Computed values

With RPBE, we obtain for Ni2CoRuSi8 (P2/m) (+2.4% (001) biaxial strain) a N(E) within ~0.4 eV of E_F of 0.305 states/eV per atom.
With GGA-PBEsol, we obtain for orthorhombic MoGe2 (-1.5% (001) biaxial strain) a N(E) within ~0.4 eV of E_F of 0.145 states/eV per atom, a strain energy E_s of 8.472 meV per atom and an avg. in-plane stress (+ = tension) of -5.815 GPa.
With GGA-PBE, we obtain for VMg4N4 (P-43m) (spin-unpolarized) (remark: doubtful) a N(E) within ~0.4 eV of E_F of 0.424 states/eV per atom.
Calculations on Ni5PtFe6 (P4/mmm) (-1.6% uniaxial strain parallel to [110]) with GGA-PBE yield a N(E) within ~0.4 eV of E_F of 0.781 states/eV per atom, a degree of spin polarisation around E_F of -49.41 %, a largest atomic spin magnetic moment of 2.701 Bohr magnetons, a strain energy E_s of 1.335 meV per atom and a uniaxial stress (+ tensile, − compressive) of -2.101 GPa.